## ordered Cd₀.₇₅Hg₀.₂₅Te (Pm), -3% uniaxial strain parallel to [010]
DFT (PBE) results
longest Cd–neighbour distance in the first coordination sphere: 2.859 Å
average Poisson strain: 0.950 %